Formula, System, Method, Remark, "Upper-bound log10 k(p→∞) at 200 °C, with k in s⁻¹", "Upper-bound log10 k(p→∞) at 300 °C, with k in s⁻¹", "Upper-bound log10 k(p→∞) at 400 °C, with k in s⁻¹"
gas-phase reaction SnMe(NH2)3 → SnMe(NH2)2 + NH2, -, a collision-limit estimate on CCSD(T)//PBE0-D3(BJ), not checked against measurements, -15.9, -9.9, -5.7
gas-phase reaction [NbH5]2 → 2 NbH5, -, a collision-limit estimate on ωB97M-V//PBE0-D3(BJ), "not checked against measurements; unsure, as CCSD(T) disagrees", -10.5, -5.4, -1.8
gas-phase reaction AlCl(NMe2)2 → AlCl(NMe2) + NMe2, -, a collision-limit estimate on ωB97M(2)//PBE0-D3(BJ), not checked against measurements, -22.4, -15.0, -9.9
gas-phase reaction InCl2I → InClI + Cl, -, a collision-limit estimate on ωB97M(2)//PBE0-D3(BJ), not checked against measurements, -22.3, -15.4, -10.5
gas-phase reaction Si(OMe)3(StBu) → Si(OMe)3 + StBu, -, a collision-limit estimate on r2SCAN-D4//PBE0-D3(BJ), not checked against measurements, -21.1, -13.9, -8.9
gas-phase reaction HfCl4(PMe3) → HfCl4 + PMe3, -, a collision-limit estimate on ωB97M-V//PBE0-D3(BJ), not checked against measurements, 7.2, 9.2, 10.5
gas-phase reaction VBr3 → VBr2 + Br, -, a collision-limit estimate on ωB97M-V//PBE0-D3(BJ), not checked against measurements; the program warned about an electronic state, -12.3, -7.4, -4.0
gas-phase reaction AsCl2(hmds) → AsCl2 + hmds, hmds: bis(trimethylsilyl)amido, a collision-limit estimate on CCSD(T)//PBE0-D3(BJ), not checked against measurements, -13.9, -7.8, -3.6
gas-phase reaction [Y(OMe)3]2 → 2 Y(OMe)3, -, a collision-limit estimate on r2SCAN-D4//PBE0-D3(BJ), not checked against measurements, -6.0, -1.2, 2.2
gas-phase reaction InCl2 → InCl + Cl, -, a collision-limit estimate on ωB97M(2)//PBE0-D3(BJ), not checked against measurements, -4.6, -1.1, 1.3
gas-phase reaction Al(OMe)3 → Al(OMe)2 + OMe, -, a collision-limit estimate on PBE0-D3(BJ), not checked against measurements, -29.7, -21.1, -15.1
gas-phase reaction NbCl4(OtBu) → NbCl4 + OtBu, -, a collision-limit estimate on r2SCAN-D4//PBE0-D3(BJ), not checked against measurements, -17.3, -10.9, -6.4
gas-phase reaction ZrH(OMe)3 → Zr(OMe)3 + H, -, a collision-limit estimate on PBE0-D3(BJ), not checked against measurements, -15.6, -9.9, -5.8
gas-phase reaction AsMe2(tBu) → AsMe2 + tBu, -, a collision-limit estimate on CCSD(T)//PBE0-D3(BJ), not checked against measurements, -7.2, -2.5, 0.9
gas-phase reaction BMe2(OtBu) → BMe(OtBu) + Me, -, a collision-limit estimate on r2SCAN-D4//PBE0-D3(BJ), not checked against measurements, -23.4, -16.1, -10.9
the gas-phase reaction InCl2(OSiMe3) → InCl2 + OSiMe3, -, a collision-limit estimate on ωB97M(2)//PBE0-D3(BJ), not checked against measurements, -21.2, -14.0, -9.0
gas-phase reaction SnMe2(NH2)2 → SnMe(NH2)2 + Me, -, a collision-limit estimate on r2SCAN-D4//PBE0-D3(BJ), not checked against measurements, -8.2, -3.5, -0.2
gas-phase reaction MnCp(C2H4)(CO)2 → MnCp(CO)2 + C2H4, -, a collision-limit estimate on ωB97M-V//PBE0-D3(BJ), "not checked against measurements; unsure, as CCSD(T) disagrees; a ground state's spin is unsure", 7.6, 9.8, 11.2
gas-phase reaction InEt → In + Et, -, a collision-limit estimate on ωB97M(2)//PBE0-D3(BJ), not checked against measurements; spin-orbit coupling is treated only roughly, -4.8, -1.2, 1.4
gas-phase reaction ZnMe(OEt) → ZnMe + OEt, -, a collision-limit estimate on ωB97M(2)//PBE0-D3(BJ), not checked against measurements, -22.9, -15.7, -10.6
the gas-phase reaction [Zr(NCO)4]2 → 2 Zr(NCO)4, -, a collision-limit estimate on PBE0-D3(BJ), not checked against measurements, 8.5, 10.3, 11.5
gas-phase reaction SeHCl → SeH + Cl, -, a collision-limit estimate on PBE0-D3(BJ), not checked against measurements, -12.4, -7.6, -4.2
the gas-phase reaction Ga(NEtMe) → Ga + NEtMe, -, a collision-limit estimate on ωB97M(2)//PBE0-D3(BJ), not checked against measurements, -17.4, -11.4, -7.3
gas-phase reaction WOF4(NH3) → WOF4 + NH3, -, a collision-limit estimate on PBE0-D3(BJ), not checked against measurements, 6.4, 8.3, 9.6